Computed values

r²SCAN gives NaLi2CrO4 in I-42m (at 5 GPa) a dilatation ΔV/V of -8.822 %.